According to LC-ωPBE-D3(BJ)/SMD//B3LYP-D4, the aqueous cleavage of the Si-Si bond of SiF3-SiH2PH2 (a cluster model of phosphorus-doped silicon) by OH⁻ (3 further explicit waters, etchant at 1 mol/L, associative path) (remark: this method missed its lab check; no saddle was found, so a constrained structure stands in for it) has an activation free energy ΔG‡ from the isolated reactants to TS1 at 25 °C (H transfer with formation of the Si-O bond) of 44.2 kJ/mol.
According to one-shot HSE06 on r2SCAN+rVV10 orbitals and geometries, a freestanding Hf0.5Zr0.5O2 membrane with (001) faces and 6 cation layers, derived from the monoclinic P21/c polymorph (Hf and Zr in alternate planes, 2×1 cell, bare, doped with 1 Sr for Hf and 1 O vacancy per 53 Å² cell, dopants in the middle layers) (remark: not checked against measurements; the k-mesh can miss a band edge) has an IP (face with the higher vacuum level prior to doping) of 8.04 eV, an ionisation potential at the surface with the lower vacuum level before doping of 8.12 eV, a χ, face with the higher vacuum level pre-doping of 3.29 eV, an electron affinity at the face with the lower pre-doping vacuum level of 3.38 eV and a calculated band-gap energy (counting any surface states) of 4.75 eV.